Computed values

We ran HSE06 on arsenic substituting for oxygen in rhombohedral YOF (R-3m) (remark: a charge may not be stable; the host's gap may be too narrow; not checked against measurements) and found that its transition level ε(+/0) measured from the VBM is 3.33 eV, its donor ionization energy (+/0) is 3.31 eV, its acceptor ionization energy (0/-) is 3.38 eV and its transition level ε(0/-) measured down from the CBM is 3.26 eV.